At the r2SCAN+D3(BJ)-ATM level, GaVO4 (gallium vanadate) (Fd-3m) shows an average volume per atom of 11.4 A^3/atom.

According to DFT-r2SCAN, NaBiF4 (P4/mmm) has an average volume per atom of 14.1 A^3/atom.

According to PET-MAD-S 1.6 (machine-learned potential), ordered Ta0.25Nb0.75Pd2 (C2/m) has an average volume per atom of 15.6 A^3/atom.

At the PET-MAD-S 1.6 (machine-learned potential) level, BiCa4Au4Sb3 (P-43m) shows an average volume per atom of 26.3 A^3/atom.

At the PET-OMAD-S (machine-learned potential) level, MoN2 (molybdenum dinitride) (P63/mmc) (+2.4% uniaxial strain parallel to [11-20]) shows an average volume per atom of 9.4 A^3/atom.

At the vdW-DF2 level, Cu2ScSi2 (I4/mmm) shows an average volume per atom of 15.8 A^3/atom.

At the SevenNet-l3i5 (machine-learned potential) level, Al2NP (R3m) shows an average volume per atom of 14.8 A^3/atom.

At the HISS level, stannite SnCdAg2Se4 shows an average volume per atom of 27.9 A^3/atom.

At the SevenNet-l3i5 (machine-learned potential) level, inverse perovskite Sr3NSb ((001) biaxial strain, ε = -2%) shows an average volume per atom of 27.7 A^3/atom.

At the r2SCAN+SOC level, AlTa2 (I4/mmm) shows an average volume per atom of 17.3 A^3/atom.

At the r2SCAN+D3(BJ) level, Cd2HgSSe2 (Cm) shows an average volume per atom of 27.4 A^3/atom.

According to DFT-HSE06, half-Heusler PtTiGe (+2% uniaxial strain parallel to [001]) has an average volume per atom of 17.5 A^3/atom.

According to r2SCAN+SOC, Rb2NaGaI4 (P2/m) (at 4 GPa) has an average volume per atom of 35.2 A^3/atom.

At the DFT-PBEsol level, ordered MgSe0.5Te0.5 (I-42d) ((001) biaxial strain, ε = +2.4%) shows an average volume per atom of 29.9 A^3/atom.

According to HSE03+SOC, HfZrCSb (P-6m2) has an average volume per atom of 17.5 A^3/atom.

According to AM05, Sn6Ga2Mn (P-62m) (remark: not the ground state) has an average volume per atom of 22.3 A^3/atom.